Calculated properties

According to r²SCAN+rVV10, cubic HfO2(110) on a RhF3(10-14) substrate has a work of separation of 3.31 J/m², a shortest distance across of 2.00 Å and an interface dipole of -2.71 eV.
According to r²SCAN+rVV10, Ni3Se2(10-11) on a Ba3In2O6(001) substrate (remark: this method failed a lab check: work of separation) has a work of separation of 0.997 J/m².
At the r²SCAN+rVV10 level, BaHBr(001) on an AgInSe2(101) substrate shows a work of separation of 0.220 J/m², a shortest distance across of 2.85 Å and an interface dipole of -0.0723 eV.
According to r²SCAN+rVV10 with HSE06 band edges, Pt(111) deposited on B6O(0001) (remark: this method failed a lab check: a barrier's change between two metals on one substrate) has an electron barrier of 0.814 eV and a hole barrier of 1.99 eV.
At the r²SCAN+rVV10 with HSE06 band edges level, Ni2Si(100) deposited on AlGaAs2(001) [zincblende (100)] (remark: this method failed a lab check: a barrier's change between two metals on one substrate) shows an electron barrier of 1.15 eV and a hole barrier of 0.595 eV.
According to r²SCAN+rVV10, Im-3m Nb(110) on I4/mcm CuAl2(110) has a work of separation of 3.57 J/m², a shortest distance across of 2.67 Å and a contact potential of 0.249 eV.
According to r²SCAN+rVV10 with HSE06 band edges, InAs(110) on a KHgF3(110) substrate has a valence offset (film less substrate) of 0.938 eV and a conduction offset (film less substrate) of -0.938 eV.
According to r2SCAN, IrRh in R-3m has a density of 17.56 g/cm³, an energy above competing phases of 2 meV/atom, a cohesive energy of 6.31 eV/atom and a states at Fermi level of 1.06 per eV per atom.
At the r2SCAN level, FeNi3Se4 in P-43m shows a bulk modulus of 44 GPa.
According to r²SCAN+rVV10 with HSE06 band edges, SrMnO3(110) on a TiO2(100) [P4_2/mnm] substrate has a valence offset (film less substrate) of 0.191 eV and a conduction offset (film less substrate) of -1.23 eV.
At the r2SCAN level, the Sr5Ge3–Si(001) interface shows an interface energy of 0.0894 J/m².
According to HSE06 with r²SCAN's spin-orbit shift, the 2D heterostructure PdSe2/MoO3 (remark: unreliable, as it has next to no gap) has a theoretical lower sheet's gap of 3.04 eV and a theoretical upper sheet's gap of 2.25 eV.
At the r²SCAN+rVV10 level, R-3c InBO3(10-14) on I4/mmm Sr4As2O(001) shows a work of separation of 1.14 J/m², a shortest distance across of 2.35 Å and an interface dipole of 2.15 eV.
At the r2SCAN level, V3W/a-HfO2 (remark: a learned potential made the glass) shows a work function of the parted electrode of 3.90 eV and a unrelaxed work of separation of 3.48 J/m².
At the r²SCAN with HSE06 band edges level, the SrGe–SiGe(110) interface shows an electron barrier of 0.533 eV and a hole barrier of 0.502 eV.
At the r²SCAN+rVV10 level, RbHoSe2(11-20) on an InS(010) substrate, coincidence cell 2 shows a work of separation of 0.556 J/m², a shortest distance across of 2.67 Å and an interface dipole of -1.59 eV.